Calculated properties

Crystal	Symmetry	Functional	Result
SnSbTe	P3m1, No. 156	HSE06	calculated least direct gap 0.50 eV
KBa2CrO4(PO4)	R3m	HSE06	calculated least direct gap 3.73 eV; density 4.40 g/cm³; energy above competing phases 8 meV/atom
BePtO3	R-3c, No. 167	HSE06	calculated least direct gap 2.71 eV; calculated band gap with spin-orbit coupling 2.67 eV; density 9.09 g/cm³; energy above competing phases 106 meV/atom
LiCu4B10C10N10I5	P1, No. 1	HSE06	calculated least direct gap 0.80 eV; calculated band gap with spin-orbit coupling 0.80 eV